Simulation summary

According to r²SCAN+U, the neutral O vacancy (V_O) in Ba3Fe2O7 (Ccce, No. 68) has a change of the net moment by a vacancy of 2 μB.